formula  system  functional  remark  result
O<sub>3</sub> adsorbed on the hydroxylated monoclinic ZrO<sub>2</sub> (001) surface (7.5 bridging OH/nm²)  molecular adsorption, coverage 0.93 nm⁻²  RPBE-D3//r2SCAN+rVV10  not checked against measurements  adsorption energy (negative if bound) -0.35 eV
SiH3N(CH3)2 adsorbed on Co/Si-terminated CoSi(100) precovered with 1.9 (Cp) per nm²  1.56 nm² cell  optB88-vdW//rev-vdW-DF2  the same calculation in rev-vdW-DF2 missed its lab check on clean surfaces; it may split as it lands  adsorption energy (negative if bound) -1.83 eV
HNMe2 adsorbed on GaN(10-10), with one F on each top Ga and one H on each top N  molecular adsorption, coverage 1.01 nm⁻²  rev-vdW-DF2//r2SCAN+rVV10  not checked against measurements  adsorption energy (negative if bound) -0.88 eV
Al(C2H5)2(EtCp) adsorbed on Al-terminated NiAl(100)  -  r2SCAN+rVV10//rev-vdW-DF2  the same calculation in rev-vdW-DF2 missed its lab check; an adsorbate's ring lies on the surface, and has nearly left its metal; some starts fell apart, so it may be short-lived  adsorption energy (negative if bound) -3.04 eV; formation energy (against Al(s), CH4(g) and H2(g)) 7.90 eV
SiMe3(NHSiMe3) adsorbed on chlorinated monoclinic HfO2(-111), with 2.3 terminal Cl and 6.9 bridging Cl per nm²  molecular adsorption, coverage 0.76 nm⁻²  RPBE-D3//r2SCAN+rVV10  not checked against measurements  adsorption energy (negative if bound) -0.61 eV
CO2 adsorbed on Ru(10-15) precovered with 8.9 CO per nm²  1.35 nm² cell  optB88-vdW//rev-vdW-DF2  the same calculation in rev-vdW-DF2 missed its lab check on clean surfaces; the layer rearranges into a higher form than its reference, and a lower one may exist; the search may have missed a lower arrangement of the layer  adsorption energy (negative if bound) -0.35 eV; change in adsorption energy from the clean surface (positive if weaker) 0.78 eV
Rh(Me-amd)(CO)2 adsorbed on Rh(111) precovered with 10.2 H per nm²  1.57 nm² cell, Me-amd: N,N'-dimethylacetamidinate  r2SCAN+rVV10//rev-vdW-DF2  the same calculation in rev-vdW-DF2 missed its lab check on clean surfaces; a ligand is bound by another atom than usual; the slab's lower magnetic state isn't used  adsorption energy (negative if bound) -3.94 eV; change in adsorption energy from the clean surface (positive if weaker) 0.28 eV
EtOH adsorbed on β-Si3N4(10-10) with 4.5 NH2 and 4.5 NH per nm²  molecular adsorption, coverage 0.76 nm⁻²  r2SCAN+rVV10  not checked against measurements  adsorption energy (negative if bound) -0.76 eV
O3 adsorbed on fluorinated bixbyite Y2O3(111), with 9.3 F per nm²  coverage 0.52 per nm², intact  r2SCAN+rVV10  not checked against measurements; the gap nearly closes, so it's sensitive to the cell and method; one of several forms of this termination  adsorption energy (negative if bound) -0.90 eV
CH<sub>3</sub> on PF<sub>3</sub>-precovered Ir(111) (2.9 PF<sub>3</sub>/nm²)  in-plane cell area 1.03 nm²  r2SCAN+rVV10//rev-vdW-DF2  the same calculation in rev-vdW-DF2 missed its lab check on clean surfaces  adsorption energy (negative if bound) -2.16 eV; change in adsorption energy from the clean surface (positive if weaker) 0.00 eV
SF<sub>6</sub> on fluorinated anatase-phase TiO<sub>2</sub>(101) with terminal and bridging F densities of 5.2 and 5.2 nm⁻²  molecular adsorption, coverage 0.86 nm⁻²  rev-vdW-DF2//r2SCAN+rVV10  not checked against measurements  adsorption energy (negative if bound) -0.16 eV
SiH<sub>3</sub>N(CH<sub>3</sub>)<sub>2</sub> on Mo<sub>3</sub>Si(110) with Si termination and an I precoverage of 5.9 per nm²  in-plane cell area 1.35 nm²  optB88-vdW//rev-vdW-DF2  the same calculation in rev-vdW-DF2 missed its lab check on clean surfaces  adsorption energy (negative if bound) -0.51 eV
Hf(NMe2)4 adsorbed on hydroxylated tetragonal SrTiO3(001), SrO-ended, with 3.3 OH that bridge two Sr and 3.3 lattice OH per nm²  molecular adsorption, coverage 0.83 nm⁻²  rev-vdW-DF2//r2SCAN+rVV10  not checked against measurements; the real surface's reconstruction is left out; the surface is metastable, as it has a lower form; a bond of the surface opens  adsorption energy (negative if bound) -1.47 eV
TiBr<sub>4</sub> on the TiN(111) surface passivated by a complete layer of NH where the next N layer would be  molecular adsorption, coverage 1.08 nm⁻²  rev-vdW-DF2  not checked against measurements; an idealized termination  adsorption energy (negative if bound) -0.96 eV
atomic Cl adsorbed on Si-terminated PtSi(011) (axes b < a < c) precovered with 5.1 Cl per nm²  in-plane cell area 1.58 nm²  r2SCAN+rVV10//rev-vdW-DF2  the same calculation in rev-vdW-DF2 missed its lab check on clean surfaces; the surface itself rearranges; the layer rearranges into a higher form than its reference, and a lower one may exist  adsorption energy (negative if bound) -2.42 eV; change in adsorption energy from the clean surface (positive if weaker) 1.58 eV
AlI<sub>3</sub>/Al<sub>3</sub>Ta(110) (Al termination, CH<sub>3</sub>O precoverage 8.6 nm⁻²)  in-plane cell area 1.4 nm²  optB88-vdW//rev-vdW-DF2  the same calculation in rev-vdW-DF2 missed its lab check on clean surfaces; an adsorbed state may be short-lived; the layer has a lower arrangement that the search missed  adsorption energy (negative if bound) -0.79 eV